Compound & System & Functional & Remark & Result \\
\hline
reaction Al(C2H5)3I* + ZrI3* → Al(C2H5)2I* + Zr(C2H5)I3* on Al-terminated D023-ZrAl3(110) & - & rev-vdW-DF2 & a reactant or product has no intact minimum & stretched Al-C bond length in the TS geometry (bond breaking) 2.52 Å; length of the forming C-Zr bond in the transition state 3.43 Å; ν_imag of the transition state (magnitude, slab frozen) 29 1/cm; net Bader charge of the adsorbate at the transition state -1.20 e; zero-point vibrational energy correction to the forward reaction barrier 0.03 eV \\
the reaction Al(CH2CHCH2)Cl2* → AlCl2* + CH2CHCH2* on Al-terminated NiAl(100) & - & rev-vdW-DF2 & - & stretched Al-C bond length in the TS geometry (bond breaking) 2.62 Å; ν_imag of the transition state (magnitude, slab frozen) 92 1/cm; net Bader charge of the adsorbate at the transition state -2.61 e; zero-point vibrational energy correction to the forward reaction barrier -0.03 eV \\
reaction Al(N(CH3)2)(Cp)* → Al(N(CH3)2)* + (Cp)* on Al/Cu-terminated θ-CuAl2(101) & - & rev-vdW-DF2 & - & stretched Al-C bond length in the TS geometry (bond breaking) 3.00 Å; ν_imag of the transition state (magnitude, slab frozen) 44 1/cm; net Bader charge of the adsorbate at the transition state -0.59 e; zero-point vibrational energy correction to the forward reaction barrier -0.04 eV \\
reaction Al(C2H5)2(acac)* → Al(C2H5)(acac)* + C2H5* on Al/Ru-terminated RuAl(110) & acac: acetylacetonate & rev-vdW-DF2 & - & stretched Al-C bond length in the TS geometry (bond breaking) 2.60 Å; ν_imag of the transition state (magnitude, slab frozen) 122 1/cm; net Bader charge of the adsorbate at the transition state -0.95 e; zero-point vibrational energy correction to the forward reaction barrier -0.03 eV \\
AlH2(CH3)(ads) → AlH2(ads) + CH3(ads) on Ni2Al3(10-11) with Al termination & - & rev-vdW-DF2 & - & stretched Al-C bond length in the TS geometry (bond breaking) 2.35 Å; ν_imag of the transition state (magnitude, slab frozen) 62 1/cm; net Bader charge of the adsorbate at the transition state -0.99 e; zero-point vibrational energy correction to the forward reaction barrier -0.02 eV \\
reaction AlCpCl2* → AlCl2* + (Cp)* on Al/Cu-terminated η2-CuAl(001) (axes b < c < a) & - & rev-vdW-DF2 & - & stretched Al-C bond length in the TS geometry (bond breaking) 2.57 Å; ν_imag of the transition state (magnitude, slab frozen) 101 1/cm; net Bader charge of the adsorbate at the transition state -1.35 e; zero-point vibrational energy correction to the forward reaction barrier -0.04 eV \\
breakdown of Al(CH3)3* into Al(CH3)2* and CH3* on an Ru(0001) surface carrying a preadsorbed Cl layer of 5.9 atoms per nm² & 1.02 nm² cell & rev-vdW-DF2 & - & stretched Al-C bond length in the TS geometry (bond breaking) 2.52 Å; ν_imag of the transition state (magnitude, slab frozen) 128 1/cm; net Bader charge of the adsorbate at the transition state 0.63 e; zero-point vibrational energy correction to the forward reaction barrier 0.00 eV \\